Computed values

When CaPbTi2O6 [Pmm2] is calculated with DFT (r2SCAN) (remark: doubtful: it includes the strain energy of another functional's geometry), the formation energy per atom is -3.0 eV per atom.